DFT results

* In2GaAlTe4 in I-42m, Ga(i)× center, 32-atom supercell, elemental reference states: DFT (LDA) (remark: doubtful: it includes the strain energy of another functional's geometry) formation energy 0.43 eV